formula  space group  method  remark  result
trigonal TaNb2TiCo8  P3m1  r2SCAN  doubtful  ρ 9.569 g/cm^3; mean distance to the closest neighbouring atom 2.487 Å; cell parameter a 4.779 Å; cell length c 7.773 Å; Ti-site bond length averaged over the 16 nearest neighbours 2.822 Å
tetragonal Pt4Pd4Ga  I4/mmm  r2SCAN  -  ρ 15.81 g/cm^3; mean distance to the closest neighbouring atom 2.732 Å; cell parameter a 8.306 Å; cell length c 3.883 Å; Pd-site bond length averaged over the 12 nearest neighbours 2.758 Å
cubic ZrCuF6  -  r2SCAN  -  ρ 3.455 g/cm^3; cell parameter a 8.024 Å; Cu-site bond length averaged over the 6 nearest neighbours 1.999 Å
orthorhombic YNi2P2  Fddd  r2SCAN  -  ρ 5.974 g/cm^3; mean distance to the closest neighbouring atom 2.323 Å; cell parameter a 5.544 Å; b-axis length 9.404 Å; cell length c 11.44 Å; P-site bond length averaged over the 4 nearest neighbours 2.200 Å